According to r2SCAN+rVV10 on rev-vdW-DF2 geometries, an ordered monolayer of the thiol C8H18S (R-SH → RS* + ½ H2, R = octyl) on pristine (111) facet of Pd (remark: this kind of calculation missed its lab check; r2SCAN+rVV10's magnetism here may be an artefact) has an optimal packing density among 3.81, 4.36 and 5.09 (lowest energy per molecule) of 3.81 molecules/nm².

According to r2SCAN meta-GGA, H at a vacancy trap on the Hf sublattice of HfB2 (space group No. 191) (H adjacent to 1 B) has a smallest ħω of the three localized H modes in a rigid host lattice of 129 meV, a ħω_2 of H in the frozen host (ω_1 ≤ ω_2 ≤ ω_3) of 144 meV and an energy of the highest of the three local vibrational modes of H in a frozen host lattice of 183 meV.

At the r2SCAN meta-GGA level, Mg on Cu's site next to Na on Cu's site in Cu2O (space group Pn-3m) (in its lowest form at each charge) (remark: not checked against measurements) shows a lowest eigenvalue of the elastic dipole tensor in charge state +1, with the Fermi level at the VBM (positive for lattice expansion) of -13.6 eV, an intermediate principal value of the elastic dipole tensor (positive = expansive) for charge state +1, Fermi level at the VBM of -12.4 eV and a highest principal component of the elastic dipole tensor, P_max (charge state +1, Fermi level at the valence band maximum, positive for expansion of the host) of -9.8 eV.

According to r2SCAN-D4/SMD//B3LYP-D4, the wet chemical oxidation of the Si-Ge bond in SiGe (cluster model Si(OH)3-Ge(SiH3)3) by aqueous H2O2 (extra explicit H2O: 3, etchant: 1 mol/L, path: alternative to lowest found, mechanism: multistep oxidation) (remark: this method missed its lab check; ωB97M-V's barriers for Ge and SiGe are far above those from measured etch rates) has a Gibbs energy of activation at 25 °C taken as the largest increase from the reactants or any preceding minimum of 59.8 kJ mol⁻¹.

According to PBEsol ΔSCF on r2SCAN geometries, Pb on Ga's site in wurtzite GaN (space group P63mc) (charge -1, atom: Ga with 4 N at 1.89 to 1.97 Å, 3.3 Å from the defect) (remark: such values missed their lab check, which had only other elements) has a ΔE_B(Ga 2p) relative to the perfect crystal of -0.47 eV.

At the r2SCAN meta-GGA level, (Li, B)-codoped w-ZnO with Li on 8.33% and B on 8.33% of cation sites (stress-free, one Zn40Li4B4O48 SQS, most favourable unconstrained ferroelectric reversal path identified in a cell of 48 f.u.) (remark: not checked against measurements) shows a ferroelectric switching energy barrier of 57.8 meV per formula unit.

According to r2SCAN with semicore states, an O atom (bonded to 3 In and 1 Ga at 1.86 to 2.54 Å) in amorphous 3:1:1 indium-gallium-zinc oxide (quenched sample no. 8, free of defects) (remark: such values missed their lab check; a learned potential made the glass) has a ¹⁷O quadrupolar coupling constant C_Q of 3.78 MHz.

At the LAK with a full core hole on r2SCAN geometries level, an O atom (neighbours Ga at 1.84 Å (which has 4 O), Zn at 1.94 Å (4 O), Zn at 2.08 Å (5 O), Zn at 2.32 Å (5 O)) in amorphous Ga-Zn oxide (Ga:Zn = 1:5) (defect-free, quenched sample 3, 1 eV broadening, energy scale calibrated to ZnO's measured peak) (remark: such values missed their lab check; a learned potential made the glass) shows an O K-edge onset energy (σ = 0.25 Mb) of 531.91 eV, a spectral centroid E_c of the oxygen K-edge absorption in the range 528 to 548 eV of 538.37 eV, a photon energy of the 1st of 2 absorption maxima at the oxygen K edge of 534.5 eV and an O K-edge photoabsorption peak location (no. 2 of 2) of 538.8 eV.

At the PW6B95-D3(BJ)//ωB97X-D3(BJ) level, the gas-phase ligand exchange Rh(hfac)(CO)2 + AlH(CH3)2 → RhH(CO)2 + Al(hfac)(CH3)2 (hfac: hexafluoroacetylacetonate) (remark: not checked against measurements) shows a H(products) − H(reactants) at 298 K of -93.6 kJ mol⁻¹.

According to r2SCAN+rVV10, the etch step *GeBr3 + HBr(g) → *GeBr3-Br + H (on 1 O) (HBr splitting its H-Br bond; once the site has reacted with 3 HBr) on clean rutile GeO2(110) surface (lateral cell size: 1.07 nm²) (remark: sensitive to the slab's thickness) has a calculated initial thin-slab band gap including surface states of 2.16 eV.

At the RPBE on r2SCAN geometries level, one impact of a neutral 75 eV Ar atom on bare Si(100), with buckled dimers (p(2×2)) (incident along the normal, on a line that passes 1.79 Å from Si at the top and 0.84 Å from Si 1.4 Å below the top, slab at 0 K, at the moment of the greatest force on the projectile) (remark: not checked against measurements; one trajectory, not a mean) shows a P.E. w.r.t. the resting slab and a non-interacting projectile of 21.83 eV.

According to r2SCAN meta-GGA, Mg on Hf's site next to a vacancy of O in monoclinic HfO2 (space group P21/c) (on the O site with 3 Hf neighbours at a mean 2.08 Å, net spin 0 μB at charge 0 and 1 μB at charge -1, in a metastable form at charge 0) (remark: the host also self-traps holes; such barriers missed their lab check, and real ones can be far lower) has a hole capture barrier E_b (classical, CCD, initial charge state q = -1) of 1.46 eV and a Marcus activation energy for hole capture by the defect in charge state -1 of 1.38 eV.